Computed values

At the HSE06 level, Ta3Ru4Cu [Pmmm, orthorhombic] (+4.5% uniaxial strain along [001], other dimensions held) shows a density of electronic states g(E) within roughly 0.2 eV on either side of the Fermi level of 0.095 states/eV per atom, an energy relative to the unstrained structure of 34.68 meV per atom and a uniaxial stress σ (positive in tension) of 15.74 GPa. According to WC, CoAlSi [P21/m, monoclinic] has a density of electronic states g(E) within roughly 0.2 eV on either side of the Fermi level of 0.483 states/eV per atom. According to rMS-RPBEl, dimolybdenum nitride [P-31m, trigonal] has a density of electronic states g(E) within roughly 0.2 eV on either side of the Fermi level of 0.602 states/eV per atom. According to HSE06, L10 TiIr has a density of electronic states g(E) within roughly 0.2 eV on either side of the Fermi level of 0.553 states/eV per atom and a Fermi-surface average of vF of 6.286 10⁵ m/s.